Simulation summary

## NiHfGe (space group F-43m)
LDA results
incompressibility: 171 GPa